{"compound": "Ta2Te", "space_group": "P4/nmm, #129", "system": "2D sheet, thickness 1 layer", "method": "DFT (LDA)", "remark": "doubtful: it includes the strain energy of another functional's geometry", "formation energy [eV atom⁻¹]": -0.2}
{"compound": "Ge4TeSe3", "system": "2D sheet", "method": "PET-OMAD-S (machine-learned potential)", "formation energy [eV atom⁻¹]": -0.1}
{"compound": "YNbO4", "space_group": "P2/c", "method": "vdW-DF-cx", "remark": "doubtful: it includes the strain energy of another functional's geometry", "formation energy [eV atom⁻¹]": -3.4}
{"compound": "La2B4O8BrCl", "space_group": "P1, #1", "method": "PBEsol+D3", "formation energy [eV atom⁻¹]": -2.9}
{"compound": "CuPt-type Ga2AsSb", "method": "AM05", "remark": "doubtful: it includes the strain energy of another functional's geometry", "formation energy [eV atom⁻¹]": -0.2}
{"compound": "TiAlO3", "space_group": "R3c, #161", "method": "LAK", "remark": "doubtful: it includes the strain energy of another functional's geometry", "formation energy [eV atom⁻¹]": -3.1}
{"compound": "BaSr3Al2Nb2O12", "space_group": "I4mm, #107", "method": "SevenNet-l3i5 (machine-learned potential)", "formation energy [eV atom⁻¹]": -2.9}
{"compound": "Bi2Sb4Te9", "system": "2D sheet", "method": "PET-OMAD-S (machine-learned potential)", "formation energy [eV atom⁻¹]": -0.1}
{"compound": "antiperovskite Ca3PbO", "space_group": "Pm-3m", "method": "MACE-MPA-0 (machine-learned potential)", "formation energy [eV atom⁻¹]": -1.6}
{"compound": "MgCdZn2Se4", "space_group": "Cm, #8", "method": "DFT (LDA)", "formation energy [eV atom⁻¹]": -0.7}
{"compound": "GaAl4P3As2", "space_group": "Imm2, #44", "method": "DFT-PBEsol", "remark": "doubtful: it includes the strain energy of another functional's geometry", "formation energy [eV atom⁻¹]": -0.5}
{"compound": "Ta4NbC5", "space_group": "R-3m", "method": "r2SCAN+rVV10", "formation energy [eV atom⁻¹]": -0.7}